Computed values

bare Mo(110), surface Mo atom (bonded to 10 Mo, and to 2 C of the adsorbate; 0.1 Å above the adsorbate-free surface's top heavy atom) beside intact adsorbed PhSH, coverage 0.89 per nm² | r2SCAN on r2SCAN+rVV10 geometries (remark: at best metastable, as a reacted form is lower) | Bader charge of Mo (ground state) 0.24 e | Bader charge of Mo (with the core hole, counting its charge) -0.21 e